Rh2Si (Pnma), (100) surface, outer planes as cut: Si/Si/Rh/Rh at depths of 0.0/0.3/0.7/1.4 Å, axes: 5.5 × 3.9 × 7.4 Å by RPBE//rev-vdW-DF2 (remark: not checked against measurements) -> surface energy (at mid-range chemical potentials) 1.8 J/m2
amorphous oxide of Ga and Zn in the atomic ratio 1:2, O atom (bonded to 1 Ga and 2 Zn; 3.56 Å from the defect) at an O vacancy (charge +2; the missing O was bonded to 1 Ga and 2 Zn; nearest metals Zn at 2.5 Å, Zn at 2.5 Å, Ga at 2.9 Å, Ga at 3.1 Å and Ga at 3.4 Å) by LAK on r2SCAN geometries (remark: such values missed their lab check; a learned potential made the glass; includes a lasting rearrangement of the glass) -> quadrupole coupling C_Q of ¹⁷O 4.94 MHz